DFT results

[HSE] AlC₂V in P6₃mc: theoretical widest gap near the Fermi level = 1.126 eV, theoretical gap between filled and empty levels = 1.126 eV
[HSE06@PBE] ordered BeZn₀.₅Cd₁.₅Te₃ in P1, neutral Zn on the Be site (Zn_Be) (site 2 of 2), 36-atom supercell: theoretical widest gap near the Fermi level = 2.241 eV, theoretical gap between filled and empty levels = 2.241 eV
[HSE06@PBE] Si2CO6 in C2, N substituting for C, 1 in 6 (remark: doubtful): theoretical widest gap near the Fermi level = 2.787 eV
[HSE] ordered Mg₀.₅Cd₀.₂₅Zn₀.₂₅Te in P3m1: theoretical widest gap near the Fermi level = 2.089 eV, theoretical gap between filled and empty levels = 2.089 eV
[HSE] ordered GaSe₀.₅S₀.₅ in P3m1: theoretical widest gap near the Fermi level = 2.030 eV, theoretical gap between filled and empty levels = 2.030 eV
[PBE0+D4] Be5ZnO6 in Cm, neutral O interstitial, 36-atom cell: theoretical widest gap near the Fermi level = 7.426 eV, theoretical gap between filled and empty levels = 7.426 eV
[HSE06@PBE] Ge₃SSeTe in P3m1: theoretical widest gap near the Fermi level = 0.486 eV, theoretical gap between filled and empty levels = 0.486 eV
[HSE06@PBE] H₃LuO₃ in P6₃, La substituting for Lu (La_Lu), 1 out of 4: theoretical widest gap near the Fermi level = 5.688 eV, theoretical gap between filled and empty levels = 5.688 eV